Calculations on Cu2CdTiTe4 [I-42m] (+0.5% uniaxial strain along [110]) with DFT (PBE) (remark: doubtful) yield an electron effective mass of 0.76 m0.
With DFT (PBEsol), we obtain for GeSi3O8 [C2/m] (-0.5% biaxial strain in the (001) plane) an electron effective mass of 0.45 m0.